First-principles data

r²SCAN+rVV10 gives the (010) surface of PrSn<sub>2</sub> (Cmmm, #65) a work function Φ of 3.54 eV.
r²SCAN predicts that HfTaNb<sub>14</sub> (Cmmm, #65) has a ρ of 9.44 g/cm^3, an E<sub>compound</sub> − E<sub>competing</sub> phases of 19 meV atom⁻¹, a cohesive energy E<sub>c</sub> of 6.51 eV/atom and a DOS(E<sub>F</sub>) of 1.40 per eV per atom.
r²SCAN predicts that NaLiCdO<sub>2</sub> (P3m1, #156) has a total magnetic moment per atom of 0.00 μB per atom.
r²SCAN gives L12 CrPt<sub>3</sub> (remark: the magnetic order is undecided) a total magnetic moment per atom of 0.00 μB per atom. In the lab, it shows a saturation moment per atom of 0.545 μB (Cu3Au type, 0 K, ordered state).
G₀W₀@HSE06 with spin-orbit coupling gives Bi2Sn2Te5 (P-3m1) an E<sub>inv</sub> (G0W0, negative for inverted bands) of 0.07 eV and a class margin from G₀W₀ quasiparticle energies of 0.07 eV.
r²SCAN gives Tc<sub>2</sub>MnSi (Fm-3m, #225) a total magnetic moment per atom of 0.00 μB per atom.
HSE predicts that wurtz-stannite Ag<sub>2</sub>CdSiS<sub>4</sub> has a heat of formation of -0.58 eV/atom.
r²SCAN gives Hf<sub>3</sub>Co<sub>2</sub>Si<sub>3</sub> (Cmcm, #63) (spin polarisation off) a compression modulus of 185 GPa.
r²SCAN predicts that the (10-1) surface of ScMo<sub>2</sub>O<sub>6</sub> (P2<sub>1</sub>/c, #14) has a work function Φ of 5.27 eV.
r²SCAN predicts that LaCo<sub>2</sub>H<sub>6</sub> (Cmmm, #65) has a largest local moment of 1.41 μ_B, a volume magnetization μ<sub>0M</sub> of 0.00 T and an E(lowest non-FM order) − E(FM) of -99 meV per magnetic atom.
r²SCAN+rVV10 predicts that NaAsTe<sub>2</sub> (C2, #5) has a ρ of 4.88 g/cm^3, an E<sub>compound</sub> − E<sub>competing</sub> phases of 26 meV atom⁻¹ and a cohesive energy E<sub>c</sub> of 2.72 eV/atom.
r²SCAN gives BaMg<sub>2</sub>S<sub>3</sub> (Immm, #71) a heat of formation of -1.90 eV/atom.
r²SCAN predicts that Ba<sub>4</sub>OCl<sub>6</sub> (P6<sub>3</sub>mc, #186) has a shear modulus of 12 GPa and an elastic modulus of 33 GPa.
r²SCAN+rVV10 predicts that the (211) surface of Zn<sub>2</sub>SiO<sub>5</sub> (Imm2, #44) (remark: may be polar) has a specific surface energy of 1.17 J m-2.
r²SCAN predicts that La<sub>2</sub>SnO<sub>2</sub> (I4/mmm, #139) has a total magnetic moment per atom of 0.00 μB per atom.
r²SCAN predicts that the (021) surface of Ca<sub>2</sub>Rh<sub>5</sub>B<sub>4</sub> (Fmmm, #69) has a specific surface energy of 1.87 J m-2.
r²SCAN predicts that ordered FeGa<sub>0.2</sub>Al<sub>0.8</sub> (P4/mmm, #123) has a shear modulus of 81.4 GPa and an elastic modulus of 205 GPa.
r²SCAN gives anti-Ruddlesden-Popper Ca<sub>4</sub>Sb<sub>2</sub>O a calculated smallest direct gap of 1.54 eV.
r²SCAN+rVV10 gives Rb<sub>2</sub>SiCl<sub>6</sub> (Fm-3m, #225) a total magnetic moment per atom of 0.00 μB per atom.
HSE gives Mg<sub>2</sub>ZnN<sub>2</sub> (I4/mmm, #139) a calculated smallest direct gap of 1.43 eV.
r²SCAN gives Sc<sub>4</sub>PdZn<sub>3</sub> (Im-3m, #229) a total magnetic moment per atom of 0.00 μB per atom.
r²SCAN+rVV10 gives Na<sub>3</sub>CoF<sub>6</sub> (P2<sub>1</sub>/c, #14) a ρ of 3.54 g/cm^3, an E<sub>compound</sub> − E<sub>competing</sub> phases of -43 meV atom⁻¹ and a cohesive energy E<sub>c</sub> of 4.11 eV/atom.
r²SCAN gives the (111) surface of L12 MnNi<sub>3</sub> (Pm-3m, #221) a work function Φ of 4.67 eV.
r²SCAN predicts that Ba(ClO<sub>3</sub>)<sub>2</sub>·H<sub>2</sub>O (C2/c, #15) has a compression modulus of 35 GPa.